Computed values

Compound	Case	Theory	Remark	Result
PbTiO3 perovskite	(111)-oriented film, 0% biaxial strain, Cm, a_pc ≤ b_pc ≤ c_pc	LDA	not checked against measurements	lattice parameter a 3.891 angstrom; unit-cell dimension b 3.891 angstrom; c-axis length 3.978 angstrom; volume per formula unit 60.22 Å^3; average cation–anion–cation bond angle between linked octahedra 169.5 °; maximum angular distortion of the unit cell from 90° 0.9 °
perovskite CaTiO3 with 1 K for Ca and 1 Ta for Ti per 8 formula units	one special quasirandom structure, stress-free, space group P1, pseudo-cubic axes ordered a ≤ b ≤ c	LDA	not checked against measurements	lattice parameter a 3.786 angstrom; unit-cell dimension b 3.791 angstrom; c-axis length 3.800 angstrom; volume per formula unit 54.54 Å^3
rock salt Al0.67Sc0.33N with Zn on 8.33% of the cation sites and Si on 8.33% of the cation sites	stress-free, one quasi-random Al24Sc16Si4Zn4N48 cell	r²SCAN	not checked against measurements	lattice parameter a 4.231 angstrom
layered hexagonal (held flat) AlN with Zn on 16.7% of the cation sites and Si on 16.7% of the cation sites	clamped to the wurtzite phase's (0001) plane at +3% biaxial strain, one quasi-random Al32Zn8Si8N48 cell	LDA	not checked against measurements	lattice parameter a 3.172 angstrom; unit-cell parameter c 4.315 angstrom